Computed values

| formula | system | functional | remark | result |
|---|---|---|---|---|
| the gas-phase dissociative electron attachment e⁻ + SeCl(NH2) → SeCl + NH2⁻ | - | r²SCAN-D4//ωB97X-D3(BJ) | not checked against measurements | thermochemical threshold at 0 K 1.96 eV |
| single K impurity atom in fluorosilicate glass (FSG) (SiOF) with 7% F | charge +1, mean over cells | r2SCAN meta-GGA | not checked against measurements; the glass is a bond-switching model | migration barrier over 10 Å from the lowest-energy site 0.99 eV |